Calculated properties

1. Sc2SiTe (R-3m), (10-10) surface, 6.8 Å film: HSE06 (remark: doubtful: it includes the strain energy of another functional's geometry) surface formation energy 1.0 J/m²